Formula	Symmetry	Method	ΔEf [eV atom⁻¹]	expt.
Ag2HgSiSeS3	Pmn21	DFT-HSE06	-0.42	-
monoclinic strontium orthogermanate	No. 14	r2SCAN+rVV10	-2.81	-
orthorhombic silicon(IV) sulfide	-	r2SCAN+rVV10	-0.75	formation enthalpy = -250.6 kJ/mol (298 K)
triclinic ordered InTe0.5S2.5	No. 1	r2SCAN+rVV10	-0.37	-
half-Heusler BiCuMg	-	DFT-PBEsol	-0.13	-
trigonal Ir2Ru	No. 164	DFT-r2SCAN	-0.02	-
monoclinic SbAsTe3	No. 11	r2SCAN+rVV10	-0.05	-
triclinic Ti4Ca4O11	No. 1	r2SCAN+U	-3.30	-
MgZnSeS	P3m1	DFT-HSE06	-1.15	-
rhombohedral AlCo3Mg2S8	No. 166	DFT-r2SCAN	-0.92	-
RhZn6	C2/c	vdW-DF-cx	-0.21	-
Rb2GeTeO6	Fm-3m	DFT-r2SCAN	-1.34	-
orthorhombic KNdC2O6	No. 31	PBE0	-2.23	-
chalcopyrite zinc germanium diarsenide	-	r2SCAN+rVV10	-0.22	formation enthalpy = -73.2 kJ/mol
kesterite copper magnesium tin selenide	-	r2SCAN+rVV10	-0.60	-
SrScPt	P4/nmm	DFT-r2SCAN	-0.90	-
orthorhombic BiCdNa	No. 62	r2SCAN+rVV10	-0.32	-
orthorhombic PdMg4Y	No. 63	DFT-r2SCAN	-0.33	-
tetragonal CuCaSeF	No. 129	r2SCAN+rVV10	-2.25	-
β-lanthanum scandium borate	-	DFT-r2SCAN	-3.30	-
rhombohedral ordered LiTa0.5Nb0.5O3	No. 146	DFT-HSE06	-2.73	-
SrAg2SiSe4	I222	r2SCAN+rVV10	-0.86	-
rhombohedral ScSb3Te6	No. 166	optB86b-vdW	-0.39	-
orthorhombic calcium gallium sulfide	No. 66	DFT-r2SCAN	-1.30	-
trigonal Ta3HfC2	No. 164	DFT-r2SCAN	-0.64	-
trigonal Ga2MoTi3	No. 164	DFT-PBEsol	-0.48	-
cubic CuNH3Cl	No. 199	DFT-r2SCAN	-0.51	-
orthorhombic CoTc2	No. 63	DFT-r2SCAN	0.12	-
orthorhombic PtCaGe	No. 62	DFT-r2SCAN	-0.98	-
cubic ZnTi3	No. 221	DFT-r2SCAN	-0.11	-
rhombohedral IrMg3O6	No. 148	DFT-r2SCAN	-2.07	-
BaRhP	P213	DFT-r2SCAN	-1.13	-